Simulation summary

Crystal & Space group & Method & Remark & Magnetization M [μB per atom] \\
\hline
Cs2NaGaH6 & #225 & GGA-PBEsol & - & 0.00 \\
YAlSi & Cmcm & GGA-PBE & - & 0.00 \\
DyCrO4 & #141 & r2SCAN+U & 4f moments left out & 0.17 \\
V2ReO6Cl2 & #164 & r2SCAN+rVV10 & - & 0.00 \\
Cs2AcBr5 & #11 & r2SCAN+rVV10 & - & 0.00 \\
MgTa2O6 & #136 & r²SCAN & - & 0.00 \\
Ba3AsAt3 & #214 & r²SCAN & - & 0.00 \\
LiY4Sn4 & #14 & GGA-PBE & - & 0.00 \\
SbPO2F6 & P-1 & r2SCAN+D4 & - & 0.00 \\
alpha-BaZn2P2 & - & r²SCAN & - & 0.00 \\
NpAsTe & I4/mmm & r2SCAN+rVV10 & - & 0.00 \\
Ba2FeTaO6 & #65 & r2SCAN+U & - & 0.00 \\
Li3Tl3Gd2F12 & #1 & r2SCAN+rVV10 & the magnetic order is undecided & 0.70 \\
LiMn6Ge4Bi2 & #191 & r²SCAN & - & 0.00 \\
Be2SiON2 & #186 & r²SCAN & - & 0.00 \\
goethite (FeO(OH)) & #62 & r2SCAN+U & - & 0.00 \\
MgNi2O4 & I41/amd & r2SCAN+U & - & 0.29 \\
RbFeCl4 & R-3m & r2SCAN+U+rVV10 & - & 0.00 \\
Ni2O3 & #12 & r2SCAN+U & - & 0.60 \\
TbAuBi & P63mc & r²SCAN & 4f moments left out & 0.00 \\
ErPdSn2 & #63 & GGA-PBE & 4f moments left out & 0.00 \\
Fe2PtCl8 & #12 & r2SCAN+U+rVV10 & - & 0.00 \\
MnBe4Si & #216 & r²SCAN & - & 0.00 \\
IrPSe & #29 & r²SCAN & - & 0.00 \\
Lu2O2Se & #164 & r2SCAN+rVV10 & - & 0.00 \\
KCuCoS2 & #66 & GGA-PBE & - & 0.00 \\
HfO2 & #137 & r²SCAN & - & 0.00 \\
ordered Mg0.5Hg0.5Te & #122 & r2SCAN+rVV10 & - & 0.00 \\
NaFeCl4 & #63 & r2SCAN+rVV10 & - & 0.00 \\
Cs3H2PO3(HPO3) & #8 & r²SCAN & - & 0.00 \\
SrSnN2 & #61 & r²SCAN & - & 0.00 \\
ordered CuI0.5Br0.5 & #115 & r2SCAN+rVV10 & - & 0.00 \\